Within DFT-PBEsol, a neutral S vacancy (site 2 of 4) in a sheet of Hf4ZrS8Te2 (30-atom cell) is found to have a computed HOMO-LUMO gap of 0.000 eV. Within r2SCAN+D3(BJ), AgInSbS₄ (Imma) is found to have a formation enthalpy of -0.5 eV/atom.